Calculated properties

Task: estimate the r2SCAN+rVV10 result for one H2O molecule in SiOₓ glass (x = 1.75, simulated as Si40O70) (at the saddle point of the hop through one cell's limiting aperture, a ring window of 7 Si and 6 O atoms, centered 1.98 Å from the closest atom of the undeformed glass, nearest contact H–O 1.80 Å) (remark: the glass is a bond-switching model).
Answer: harmonic vibrational frequency of the guest's highest mode with the glass atoms frozen 3780 cm^-1, ω_harm of the guest (2nd highest mode, fixed host) 3690 cm^-1, rigid-host harmonic frequency ω of guest mode 3 (in descending order of frequency) 1650 cm^-1, 4th highest harmonic vibrational wavenumber of the guest in the rigid glass 510 cm^-1, 5th highest harmonic vibrational wavenumber of the guest in the rigid glass 460 cm^-1 and 6th highest harmonic vibrational wavenumber of the guest in the rigid glass 380 cm^-1

Task: estimate the r2SCAN+rVV10 result for the reaction In(CH3)3(g) → In(CH3)2* + CH3* (dissociative adsorption; In(CH3)2 goes to the N atom and CH3 to the Al atom) at two bonded surface atoms (bare Al and bare N) on clean (10-10)-oriented AlN surface (slab model with a 1.23 nm² lateral cell) (remark: not checked against measurements).
Answer: energy of the product relative to the separated reactants -2.63 eV

Q: What does BEEF-vdW on rev-vdW-DF2 geometries give for an ordered monolayer of the sulfonic acid C12H26O3S (R-SO3H → RSO3* + ½ H2, R = dodecyl) on bare Cu(111) substrate (remark: this kind of calculation missed its lab check)?
A: The most favourable monolayer density in terms of energy per molecule (of 3.64, 4.55 and 5.21) is 4.55 molecules/nm².

Task: estimate the TASK on r2SCAN geometries result for the F-43m phase of SiGe with Ga-for-Ge substitution at 6.25% of the Ge positions (doping level 1.5×10²¹ cm⁻³) (ordered alloy supercell, periodic charge-neutral doping, pristine r2SCAN lattice constants, SOC not included) (remark: not checked against measurements).
Answer: energy difference between the valence band edge and the Fermi level (E_v − E_F) 0.476 eV and depth of the Fermi level below the CBM 1.495 eV

Q: What does LAK on r2SCAN geometries give for an O atom (bonded to 2 In and 2 Zn at 2.02 to 2.32 Å) in a-InGaZnO4 at a low density of 5.53 g/cm³ (quenched structure 7, no defects) (remark: such values missed their lab check; a learned potential made the glass)?
A: The nuclear quadrupole coupling constant C_Q of ¹⁷O is -2.58 MHz.

Q: What does binary-encounter-Bethe (BEB) theory on Hartree-Fock orbitals with an ωB97M-V threshold give for gaseous Te(SiMe3)F (name: fluoro(trimethylsilyl)tellurium) (remark: not checked against measurements)?
A: The total electron-impact ionization cross section at 70 eV is 17.2 Å², the total electron-impact ionization cross section at 100 eV is 16.5 Å², the total electron-impact ionization cross section at 200 eV is 12.9 Å², the total electron-impact ionization cross section at 500 eV is 7.48 Å² and the total electron-impact ionization cross section at 1000 eV is 4.51 Å².

Q: What does ωB97M-V//ωB97X-D3(BJ) give for an intermediate of the gas-phase oxidative addition Rh(acac) + SiH2Cl2 → Rh(SiH2Cl)(acac)Cl (triplet, with both the old and the new bonds, off the path; acac: acetylacetonate) (remark: not checked against measurements; a ground state's spin is unsure)?
A: The 298 K enthalpy referenced to the isolated reactants is -112.7 kJ mol⁻¹.

Task: estimate the HISS result for Zn replacing Hf near the interface of an amorphous HfO2 layer on amorphous InGaZn4O7 (d = 1.0 Å from interface 1 into a-HfO2, local coordination 5 × O) (remark: one site in one model; the same calculation in HSE06 missed its lab check).
Answer: disproportionation energy U_eff for 2 D^q → D^(q+1) + D^(q−1), q = +1 -0.38 eV, disproportionation energy U_eff for 2 D^q → D^(q+1) + D^(q−1), q = 0 0.88 eV and disproportionation energy U_eff for 2 D^q → D^(q+1) + D^(q−1), q = -1 -0.59 eV

Q: What does r2SCAN on r2SCAN+rVV10 geometries give for a surface Ru atom (bonded to 9 Ru, and to W of the adsorbate; level with the adsorbate-free surface's top heavy atom; one of 2 alike) beside the adsorbed product of the step W(CO)5* → W(CO)4* + CO* (earlier: W(CO)6 dissociates at its bond to CO) on adsorbate-free Ru(0001) (surface coverage 0.99 nm⁻²) (remark: the product may have lower forms)?
A: The Q_Bader of Ru (ground state) is 0.03 e, the Bader charge on core-ionised Ru, counting the hole's positive charge is -0.24 e and the highest minus lowest initial-state Ru 3d5/2 core-level shift (CLS) among like atoms is 0.05 eV.

Task: estimate the a collision-limit estimate on CCSD(T)//PBE0-D3(BJ) result for the gas-phase reaction IrCl(PF3)2 → IrCl(PF3) + PF3 (remark: not checked against measurements; spin-orbit coupling is treated only roughly).
Answer: log10 of an upper bound on the high-pressure rate constant in s⁻¹ at 200 °C -10.8, log10 of an upper bound on the high-pressure rate constant in s⁻¹ at 300 °C -5.4 and log10 of an upper bound on the high-pressure rate constant in s⁻¹ at 400 °C -1.6

Q: What does r²SCAN give for a V_O-P_Si pair in α-quartz silicon(IV) oxide [P3_221, No. 154] (M_tot = 0 μ_B at q = +1, M_tot = 1 μ_B at q = 0, metastable state at q = 0) (remark: from an extrapolated curve; such values missed their lab check)?
A: The lattice relaxation energy in charge state 0, starting from the relaxed structure of charge state +1 is 2.30 eV.

Task: estimate the harmonic transition-state theory on rev-vdW-DF2 result for H loss from adsorbed NH3 to give NH2* and H* on β-Mo2N(001) with Mo/N termination (remark: this method missed its lab check on barriers; the program warned about an electronic state).
Answer: log10(k_f/s⁻¹) at 200 °C 2.8, log10(k_f/s⁻¹) at 300 °C 4.5 and log10(k_f/s⁻¹) at 400 °C 5.7

Q: What does r²SCAN give for a vacant O site with hydrogen introduced, located close to where amorphous Al2O3 meets the (001) face of bixbyite In2O3 (in bixbyite In2O3, 7.3 Å from interface 1) (remark: one site in one model; a metastable level in HSE06; the passivant doesn't stay bonded at the defect; the same calculation in HSE06 missed its lab check)?
A: The ε(+2/+1) − E_VBM of bixbyite In2O3 is 0.77 eV.

Q: What does RPBE ΔSCF on r2SCAN+rVV10 geometries give for a Cl atom (bonded to Ir of the surface; one of 3 alike) of reacted GeCl4 (split into ClGe (on Ir) and 3 × Cl (on Ir)) on 0.25 ML O(fcc)/Ir(111)-(2×2) (surface coverage 0.98 nm⁻²) (remark: its lab check passed, but had no case like this; other products may be lower)?
A: The Cl 2p3/2 core-level binding energy relative to E_F (calibrated against one experimental peak) is 197.04 eV.

Q: What does optB86b-vdW on r2SCAN geometries give for Au dissolved in tetragonal moly disilicide (MoSi2) [I4/mmm, No. 139] (rich limits from the elemental reference phases or the onset of spontaneous vacancy formation, neglecting secondary compound phases) (remark: not checked against measurements; may not be converged with the cell's size; this route is in doubt)?
A: The Q_int (equilibrium, Mo-rich, from the most stable site) is 5.05 eV and the Q_int (equilibrium, Si-rich, from the most stable site) is 4.51 eV.

Task: estimate the PBEsol result for the band of the bend of OH bonded to two Al (one mode per cell) at the reacting site after the step O-H* + SiH3(NSi2H6) → O-SiH3* + disilazane on hydroxylated α-Al2O3(0001) surface with 15.3 bridging OH groups per nm² (computational cell 1.4 nm² in area) (remark: not checked against measurements; the product may have lower forms).
Answer: out-of-plane IR intensity per cell 6.3 km/mol

Task: estimate the RPBE//rev-vdW-DF2 result for AlH(CH3)2I(a) → AlH(CH3)2(a) + I(a) on the Al-terminated (110) face of Al3Ta (remark: this method puts whole depositions too far uphill).
Answer: reaction energy relative to isolated adsorbed species, without coadsorbate interactions -0.22 eV

Task: estimate the PBEsol on r2SCAN+rVV10 geometries result for the short-circuited Pt/PbTiO3/Pt heterostructure (tetragonal P4mm film, all layers (001)-oriented) (13 cation planes thick, ending in PbO, fcc Pt strained to fit the film, abrupt single-domain model) (remark: the same calculation in HSE06 missed its lab check).
Answer: electron SBH at the interface on the tail side of the polarization vector 1.06 eV, electron Schottky barrier height with polarization pointing toward the interface 0.74 eV, hole barrier height for polarization directed away from the interface 0.64 eV and p-type SBH (polarization into the interface) 0.95 eV

Task: estimate the r2SCAN on r2SCAN+rVV10 geometries result for the 2H polytype of WSe2 (P63/mmc) with arsenic replacing 6.25% of the selenium (2.0×10²¹ dopant atoms per cm³) (bulk layered structure, periodically repeated neutral impurities, r2SCAN+rVV10 lattice of the pure host, spin-orbit coupling not included) (remark: not checked against measurements).
Answer: band velocity at E_F normalised to the undoped value after correction for band folding by the dopant array 0.98, Fermi-surface spectral weight of the unfolded band 82 %, contribution of arsenic orbitals to the band on the Fermi surface (FS) 7.4 % and projected weight of the undoped band on the atom to be replaced, at the Fermi surface 1.5 %

Task: estimate the r2SCAN-D4//ωB97X-D3(BJ) result for gas-phase negative ion formation via e⁻ + CH4 → CH3 + H⁻ (remark: not checked against measurements).
Answer: thermochemical threshold at 0 K 3.57 eV

Task: estimate the r2SCAN+rVV10 result for the band of the rock of CH3 bonded to Si (the highest in wavenumber of 3 such; 3 modes per cell) at the reacting site after the step O-H* + SiMe3Cl → O-SiMe3* + HCl on hydroxylated monoclinic HfO2(-111), with 2.3 terminal OH and 2.3 bridging OH per nm² (1.3 nm² cell) (remark: such values missed their lab check in r2SCAN+rVV10; the product may have lower forms).
Answer: lowest harmonic normal-mode frequency within the band 842 cm^-1, harmonic vibrational frequency of the band's highest mode 861 cm^-1, vibrational wavenumber (harmonic, probing field normal to the surface) 848 cm^-1 and band position (harmonic, electric vector parallel to the surface) 854 cm^-1

Task: estimate the rev-vdW-DF2 on r2SCAN+rVV10 geometries result for a single Ga adatom on suspended graphene containing a H-passivated divacancy, one H on each of its 4 edge atoms (remark: not checked against measurements).
Answer: penetration barrier through the sheet from the landing site 1.98 eV

Task: estimate the HSE06 ΔSCF on r2SCAN geometries result for an In atom (with a share of the trapped electrons; neighbours O at 2.10, 2.18, 2.21 and 2.22 Å; nearest metal Ga at 2.91 Å; 4.66 Å from the defect) at interstitial H (charge -1; as a hydroxyl; nearest metals Ga at 2.4 Å, Zn at 2.5 Å, Ga at 2.8 Å, Ga at 2.9 Å and In at 3.0 Å) in amorphous In-Ga-Zn oxide (In:Ga:Zn = 4:2:3) (remark: not checked against measurements; a learned potential made the glass; it may ionize in a larger cell; metals trap two of the electrons, and in HSE06 such forms are almost never as stable as charge +1; includes a lasting rearrangement of the glass; without the cell's charged background, about 0.2 eV higher per unit of positive charge).
Answer: ΔE_B(In 3d) with respect to the pristine-film In average -0.67 eV

Task: estimate the ωB97X-D3(BJ) result for gaseous InH2F⁻ (doublet, anion of: fluorodihydridoindium).
Answer: distance between the central In atom and a coordinating H atom 1.789 angstrom, distance between In and F 2.062 angstrom, θ_F-In-H 104 ° and angle subtended at In by two H atoms 114 °